First-principles data

| Crystal | Space group | System | Functional | Remark | Result |
|---|---|---|---|---|---|
| beta-N4Si3 | #176 | Mg-P pair (MgSi–PSi), charge +1, spin 1, about C1 symmetry, nucleus: Si with 4 N at 1.72 to 1.74 Å, 3.54 Å from the atom with the most spin | DD-PBE0 on HSE06 geometries | - | Voronoi spin population of the atom 0.000 electrons |
| zinc-blende CdTe | #216 | Au-for-Cd substitution (AuCd), spin state with total moment 1 μB for defect charge 0 and 0 μB for defect charge -1 | HISS + one-dimensional multiphonon theory with HSE06 coupling | from an extrapolated curve; such values missed their lab check badly, and real capture can be far faster | direct multiphonon hole capture cross-section at 300 K, charge state -1 1.1e-14 cm² |
| chlorine at the coincidence-lattice interface between Ru(0001) and the Ta-terminated (0001) face of WC-type TaN | - | most favorable segregation site, 1 solute per 1.01 nm², supercell with 16:13 surface cells, rotation angle 13.9°, in-plane strains in TaN of 2.2% and 2.2% | DFT (r2SCAN) | an idealized interface, with no sites tried inside the TaN | closest Cl-Ru separation at the solute atom 2.32 Å; closest Cl-Ta separation at the solute atom 2.52 Å; Bader charge of solute Cl -0.63 e; Hirshfeld spin moment of the Cl solute 0.00 Bohr magnetons; Voronoi atomic volume of segregated Cl 14.2 Å3 |
| Au(111) slab, initially bare, with Cl surface coverage of 10.3 atoms per square nanometre | - | lateral cell area of 0.87 nm² | r2SCAN+rVV10 | a rebuilt layer, which a real surface needn't reach; this method missed its lab check on level shifts | E_vac − EF 7.21 eV; change in work function from the unmodified surface 1.94 eV |
| a-InGaO (In:Ga = 1:2) | - | O atom (of a hydroxyl; neighbours Ga at 1.97 Å (which has 4 O), Ga at 1.98 Å (5 O), In at 2.42 Å (6 O); H at 0.998 Å; 1.0 Å from the defect) at interstitial H (charge -1; as a hydroxyl; nearest metals Ga at 2.3 Å, Ga at 2.5 Å, Ga at 2.5 Å, Ga at 2.6 Å and In at 3.0 Å) | r2SCAN ΔSCF | a learned potential made the glass; metals trap two of the electrons, and in HSE06 such forms are almost never as stable as charge +1; includes a lasting rearrangement of the glass; without the cell's charged background, about 0.2 eV higher per unit of positive charge | O 1s BE shift vs. mean O BE of the defect-free film 2.13 eV |
| initially bare Rh(111), after adsorbing 12.1 N per nm² | - | 0.75 nm² cell | r2SCAN+rVV10 | a rebuilt layer, which a real surface needn't reach; from a provisional projection; r2SCAN+rVV10's magnetism here may be an artefact | average back-bond ICOHP to Rh before surface modification (bonds that stay intact, surface Rh that receives 1 added N) -1.22 eV; mean ICOHP of the intact Rh–Rh back bonds after modification, for surface Rh bonded to 1 added N -1.07 eV |
| bare Co(0001) | - | C atom (bonded to O and Co, and to 3 Co of the surface; one of 2 alike) of intact adsorbed CoCp(CO)2, coverage 1.19 per nm² | RPBE ΔSCF on r2SCAN+rVV10 geometries | not checked against measurements | vacuum-referenced C 1s binding-energy shift ΔEb (adsorbate-free work function φ added) from C attached to O and Co in gaseous (η⁵-C₅H₅)Co(CO)₂ -2.38 eV |
| Al2Te3 bilayer of the α-In2Se3 type, fourfold side down over fourfold side up, going from AcBbA BcCaB to AcBbA CaAbC stacking by sliding | - | stacking written from the bottom layer up, anion sites capitalized | r2SCAN+rVV10 | not checked against measurements; a change to the β form may be easier than sliding | barrier height along the sliding path 17.07 meV per unit cell; activation energy per unit area for layer sliding 1.181 meV Å⁻² |